{"compound": "C₁₃H₁₀BrN₃O", "space_group": "P-1, No. 2", "method": "r2SCAN+rVV10", "occupation n_2p per C atom": 2.7, "occupied C 2p band center relative to the valence band maximum [eV]": -5.09, "occupation n_1s per H atom": 0.7, "occupied H 1s band center relative to the valence band maximum [eV]": -5.98, "occupation n_2p per O atom": 4.7, "occupied O 2p band center relative to the valence band maximum [eV]": -3.73}
{"compound": "Ra₂LaPaO₆", "space_group": "Fm-3m, No. 225", "method": "r²SCAN", "occupation n_5d per La atom": 1.3, "occupied La 5d band center relative to the valence band maximum [eV]": -2.37, "occupation n_4f per La atom": 0.3, "occupied La 4f band center relative to the valence band maximum [eV]": -1.28, "occupation n_6d per Pa atom": 1.8, "occupied Pa 6d band center relative to the valence band maximum [eV]": -2.76}
{"compound": "Au₆In₅", "space_group": "Cmmm, No. 65", "method": "r²SCAN", "occupation n_5d per Au atom": 9.6, "occupied Au 5d band center relative to the Fermi level [eV]": -4.80, "occupation n_5s per In atom": 1.4, "occupied In 5s band center relative to the Fermi level [eV]": -5.16, "occupation n_5p per In atom": 2.0, "occupied In 5p band center relative to the Fermi level [eV]": -3.87}
{"compound": "Rh₂SnSi", "space_group": "Pmmn, No. 59", "method": "r²SCAN", "occupation n_3p per Si atom": 2.5, "occupied Si 3p band center relative to the Fermi level [eV]": -4.44}